Calculations on interstitial Os in diamond cubic Si in Fd-3m (charge 0, spin 1, about Td symmetry, nucleus: Si with 4 Si at 2.35 to 2.36 Å, 8.17 Å from the atom with the most spin, mean of 12 alike) with HSE06 (remark: the isotropic part lacks core polarization) yield an A_iso(²⁹Si) of -1.40 MHz and a ²⁹Si anisotropic HFCC A_aniso (A∥ = A_iso + 2A_aniso) of -0.17 MHz.